DFT results

With r²SCAN, we obtain for Zr5BN4 (space group I4/m, No. 87) a surface energy γ of the lowest-energy face in its most stable termination at the nitrogen-rich limit of 1.57 J m-2. With r²SCAN, we obtain for ordered Hf0.25Zr0.75N (space group R-3m, No. 166) a surface energy γ of the lowest-energy face in its most stable termination at the nitrogen-rich limit of 1.53 J m-2. Calculations on Sc3TaN4 (space group P6_3/mmc, No. 194) (rich: N) with r²SCAN yield a surface energy γ of the lowest-energy face in its most stable termination at the nitrogen-rich limit of 2.03 J m-2 and a Φ (lowest-energy face, lowest-energy termination, N-rich limit) of 2.92 eV. Calculations on ZnZr6N3 (space group P2_1/m, No. 11) with r²SCAN yield a surface energy γ of the lowest-energy face in its most stable termination at the nitrogen-rich limit of 1.69 J m-2 and a Φ (lowest-energy face, lowest-energy termination, N-rich limit) of 3.76 eV. With r²SCAN, we obtain for Zr3GeN (space group Cmcm, No. 63) a surface energy γ of the lowest-energy face in its most stable termination at the nitrogen-rich limit of 1.62 J m-2 and a Φ (lowest-energy face, lowest-energy termination, N-rich limit) of 3.77 eV. Calculations on Sc3Hf2N4 (space group C2/m, No. 12) with r²SCAN yield a surface energy γ of the lowest-energy face in its most stable termination at the nitrogen-rich limit of 1.48 J m-2 and a Φ (lowest-energy face, lowest-energy termination, N-rich limit) of 2.87 eV. With r²SCAN, we obtain for Hf5N4 (space group R-3m, No. 166) a surface energy γ of the lowest-energy face in its most stable termination at the nitrogen-rich limit of 1.65 J m-2. Calculations on Hf2N (space group Pnnm, No. 58) with r²SCAN yield a surface energy γ of the lowest-energy face in its most stable termination at the nitrogen-rich limit of 2.00 J m-2 and a Φ (lowest-energy face, lowest-energy termination, N-rich limit) of 4.11 eV. Calculations on Hf5N2 (space group C2/c) with r²SCAN yield a surface energy γ of the lowest-energy face in its most stable termination at the nitrogen-rich limit of 1.99 J m-2 and a Φ (lowest-energy face, lowest-energy termination, N-rich limit) of 4.09 eV. Calculations on HfZr4N6 (space group Cmcm, No. 63) with r²SCAN yield a surface energy γ of the lowest-energy face in its most stable termination at the nitrogen-rich limit of 1.33 J m-2 and a Φ (lowest-energy face, lowest-energy termination, N-rich limit) of 3.92 eV. With r²SCAN, we obtain for ZrTa3N6 (space group P21/m) (rich: N) a surface energy γ of the lowest-energy face in its most stable termination at the nitrogen-rich limit of 1.69 J m-2 and a Φ (lowest-energy face, lowest-energy termination, N-rich limit) of 5.88 eV. Calculations on Zr4N5 (space group C2/m, No. 12) with r²SCAN yield a surface energy γ of the lowest-energy face in its most stable termination at the nitrogen-rich limit of 1.29 J m-2 and a Φ (lowest-energy face, lowest-energy termination, N-rich limit) of 3.17 eV. Calculations on Sc5Ti3N8 (space group R-3m, No. 166) with r²SCAN yield a surface energy γ of the lowest-energy face in its most stable termination at the nitrogen-rich limit of 1.33 J m-2 and a Φ (lowest-energy face, lowest-energy termination, N-rich limit) of 2.23 eV.